Calculated properties

With PET-OMat-S (machine-learned potential), we obtain for TaMoW2Co8 (P3m1) an average volume per atom of 12.2 Å3/atom.
With rVV10, we obtain for UNi6Ge6 (P6/mmm) an average volume per atom of 14.6 Å3/atom.